Simulation summary

| Compound | Space group | System | Theory | Result |
|---|---|---|---|---|
| Ti2Ni9Zn | P4/mmm | neutral Ni-on-Ti antisite, 48-atom cell | r2SCAN | density of states within about 0.4 eV of the Fermi level 0.685 states/eV per atom; spin polarisation near the Fermi level -49.97 %; net spin moment of the cell 8.287 μB; largest spin moment on one atom 0.939 μB |
| Zr3W3Al2C4 | P3m1 | Ti substituting for Zr (site 2 of 3), 1 in 12 | PBEsol | density of states within about 0.4 eV of the Fermi level 0.414 states/eV per atom |